Relaxed structures from a DFT study of these cases:
- the etch step (*GeCl)(*Si)2SiCl + H(g) → Si-H-Si, with the radical bridging the two atoms whose bond has parted (H• breaking the Si-Si back bond) on Si0.5Ge0.5(100)-(2×1), with one Cl on each dimer atom
- the etch step H(g) → H (on its neighbour Si), with the surface's Si-Si parted (the first reaction of H• near the Si-Si back bond of (*GeCl)(*Si)2SiCl) on Si0.5Ge0.5(100)-(2×1), with one Cl on each dimer atom

They can include metastable forms and reference structures, such as a clean host or a free molecule. Learned potentials proposed many of the starting structures, and made any amorphous part.

A slab (Cl8Ge28H17Si28, net moment 1 μB), relaxed in r2SCAN+rVV10 with the first 32 atoms held:
81
Lattice="11.0667 0 0 0 11.0667 0 0 0 25" pbc="T T F"
H 3.596 0.844 6.008
H 9.13 0.837 6.005
H 4.705 1.918 6.013
H 10.255 1.961 6.027
H 0.814 3.578 6.035
H 6.37 3.603 6.013
H 1.926 4.693 6.019
H 7.489 4.716 6.039
H 9.122 6.337 6.039
H 3.593 6.367 6
H 4.722 7.495 6.027
H 10.248 7.492 6.04
H 0.82 9.111 6.042
H 6.348 9.117 6.04
H 1.931 10.231 6.012
H 7.464 10.232 6.009
Ge 2.767 0 6.954
Ge 8.3 0 6.954
Si 0 2.767 6.954
Ge 5.533 2.767 6.954
Ge 2.767 5.533 6.954
Si 8.3 5.533 6.954
Si 0 8.3 6.954
Si 5.533 8.3 6.954
Si 1.383 1.383 8.337
Ge 6.917 1.383 8.337
Si 4.15 4.15 8.337
Ge 9.683 4.15 8.337
Si 1.383 6.917 8.337
Si 6.917 6.917 8.337
Ge 4.15 9.683 8.337
Ge 9.683 9.683 8.337
Si 2.725 2.804 9.668
Si 0.047 5.514 9.697
Ge 5.537 5.533 9.717
Ge 2.753 8.281 9.736
Si 8.258 8.301 9.682
Si 5.546 11.048 9.71
Ge 0.002 0.044 9.757
Ge 8.332 2.743 9.78
Ge 4.113 1.382 10.987
Ge 9.66 6.898 10.987
Si 1.366 4.126 11.121
Si 6.938 4.164 11.06
Si 1.4 9.702 11.059
Si 9.715 1.4 11.216
Ge 4.164 6.923 11.209
Ge 6.904 9.664 11.157
Ge 5.538 2.774 12.365
Si 8.281 5.541 12.374
Ge 11.054 8.321 12.364
Si 2.769 11.056 12.377
Si 0.035 2.765 12.566
Ge 2.729 5.491 12.589
Si 5.537 8.307 12.63
Ge 8.337 11.06 12.613
Si 1.434 1.295 13.825
Si 6.97 6.846 13.847
Si 4.103 9.768 13.848
Ge 6.832 1.416 13.924
Ge 4.22 4.098 13.93
Ge 9.654 4.228 13.861
Ge 1.296 6.964 13.916
Si 9.774 9.628 13.894
Si 5.015 0.446 15.128
Ge 3.269 2.184 15.11
Ge 7.761 3.324 15.13
Si 6.039 5.093 15.123
Si 10.55 6.036 15.146
Ge 8.814 7.779 15.087
Ge 2.247 8.879 15.093
Si 0.48 10.607 15.082
Cl 11.041 0.071 16.994
Cl 5.559 5.62 17.041
Cl 5.509 10.999 17.044
Cl 2.712 2.71 17.132
Cl 11.012 5.538 17.074
Cl 8.259 8.316 17.107
Cl 2.757 8.375 17.133
Cl 8.272 2.843 17.174
H 2.861 0.116 18.578

A slab (Cl8Ge28H17Si28, net moment 1 μB), relaxed in r2SCAN+rVV10 with the first 32 atoms held:
81
Lattice="11.0667 0 0 0 11.0667 0 0 0 25" pbc="T T F"
H 3.596 0.844 6.008
H 9.13 0.837 6.005
H 4.705 1.918 6.013
H 10.255 1.961 6.027
H 0.814 3.578 6.035
H 6.37 3.603 6.013
H 1.926 4.693 6.019
H 7.489 4.716 6.039
H 9.122 6.337 6.039
H 3.593 6.367 6
H 4.722 7.495 6.027
H 10.248 7.492 6.04
H 0.82 9.111 6.042
H 6.348 9.117 6.04
H 1.931 10.231 6.012
H 7.464 10.232 6.009
Ge 2.767 0 6.954
Ge 8.3 0 6.954
Si 0 2.767 6.954
Ge 5.533 2.767 6.954
Ge 2.767 5.533 6.954
Si 8.3 5.533 6.954
Si 0 8.3 6.954
Si 5.533 8.3 6.954
Si 1.383 1.383 8.337
Ge 6.917 1.383 8.337
Si 4.15 4.15 8.337
Ge 9.683 4.15 8.337
Si 1.383 6.917 8.337
Si 6.917 6.917 8.337
Ge 4.15 9.683 8.337
Ge 9.683 9.683 8.337
Si 2.726 2.804 9.662
Si 0.038 5.535 9.697
Ge 5.532 5.534 9.718
Ge 2.745 8.279 9.734
Si 8.263 8.3 9.688
Si 5.567 11.037 9.716
Ge 11.065 0.043 9.759
Ge 8.329 2.735 9.775
Ge 4.119 1.374 10.968
Si 6.93 4.15 11.049
Ge 9.66 6.916 11.017
Si 1.372 4.149 11.092
Si 1.378 9.684 11.062
Si 9.711 1.398 11.218
Ge 4.156 6.929 11.207
Ge 6.937 9.662 11.186
Si 2.763 11.036 12.344
Ge 5.528 2.763 12.358
Si 8.266 5.526 12.36
Ge 11.047 8.339 12.43
Si 0.027 2.805 12.517
Ge 2.723 5.491 12.59
Si 5.532 8.305 12.629
Ge 8.383 11.056 12.673
Si 1.478 1.373 13.68
Ge 9.653 4.236 13.85
Si 6.944 6.813 13.826
Si 4.095 9.778 13.832
Ge 6.821 1.404 13.918
Ge 4.222 4.1 13.926
Ge 1.289 6.944 13.942
Si 9.824 9.645 14.028
Si 4.989 0.46 15.123
Ge 3.238 2.183 15.076
Ge 7.777 3.297 15.106
Si 6.052 5.055 15.136
Ge 8.746 7.759 15.078
Ge 2.34 8.797 15.132
Si 10.519 6.036 15.174
Si 0.39 10.174 15.701
H 0.602 0.542 16.02
Cl 3.197 8.072 16.987
Cl 7.831 8.211 16.993
Cl 2.58 2.632 17.089
Cl 8.342 2.75 17.123
Cl 5.583 5.417 17.09
Cl 10.969 5.497 17.093
Cl 5.426 11.064 17.065
Cl 10.932 9.319 17.5

A slab (Cl8Ge28H17Si28), relaxed in r2SCAN+rVV10 with the first 32 atoms held:
81
Lattice="11.0667 0 0 0 11.0667 0 0 0 25" pbc="T T F"
H 3.596 0.844 6.008
H 9.13 0.837 6.005
H 4.705 1.918 6.013
H 10.255 1.961 6.027
H 0.814 3.578 6.035
H 6.37 3.603 6.013
H 1.926 4.693 6.019
H 7.489 4.716 6.039
H 9.122 6.337 6.039
H 3.593 6.367 6
H 4.722 7.495 6.027
H 10.248 7.492 6.04
H 0.82 9.111 6.042
H 6.348 9.117 6.04
H 1.931 10.231 6.012
H 7.464 10.232 6.009
Ge 2.767 0 6.954
Ge 8.3 0 6.954
Si 0 2.767 6.954
Ge 5.533 2.767 6.954
Ge 2.767 5.533 6.954
Si 8.3 5.533 6.954
Si 0 8.3 6.954
Si 5.533 8.3 6.954
Si 1.383 1.383 8.337
Ge 6.917 1.383 8.337
Si 4.15 4.15 8.337
Ge 9.683 4.15 8.337
Si 1.383 6.917 8.337
Si 6.917 6.917 8.337
Ge 4.15 9.683 8.337
Ge 9.683 9.683 8.337
Si 2.727 2.803 9.672
Si 0.051 5.51 9.698
Ge 5.537 5.531 9.718
Ge 2.746 8.288 9.74
Si 8.27 8.296 9.674
Si 5.532 11.056 9.698
Ge 0.007 0.04 9.756
Ge 8.334 2.742 9.778
Ge 4.12 1.392 10.998
Ge 9.675 6.903 10.989
Si 1.373 4.128 11.128
Si 6.946 4.166 11.059
Si 1.407 9.718 11.078
Ge 6.891 9.658 11.109
Si 9.72 1.394 11.21
Ge 4.153 6.921 11.203
Ge 5.542 2.794 12.362
Si 8.296 5.537 12.36
Ge 0 8.325 12.37
Si 2.793 11.051 12.383
Ge 8.278 0.011 12.556
Si 0.034 2.76 12.568
Ge 2.72 5.509 12.603
Si 5.555 8.297 12.599
Si 1.521 1.356 13.819
Si 6.948 6.804 13.817
Si 9.532 9.466 13.768
Si 4.155 9.766 13.826
Ge 6.827 1.424 13.919
Ge 4.244 4.135 13.93
Ge 9.659 4.228 13.851
Ge 1.277 6.977 13.952
H 10.527 10.268 14.733
Si 5.023 0.447 15.119
Ge 3.337 2.215 15.09
Ge 7.779 3.317 15.106
Si 6.062 5.076 15.111
Ge 8.741 7.686 15.097
Ge 2.392 8.823 15.112
Si 10.53 6.024 15.155
Si 0.965 10.759 15.312
Cl 5.62 5.611 17.037
Cl 5.499 11.009 17.043
Cl 2.763 2.766 17.105
Cl 8.333 2.792 17.132
Cl 10.997 5.534 17.084
Cl 2.956 8.207 17.107
Cl 8.221 8.387 17.077
Cl 0.327 0.09 17.199
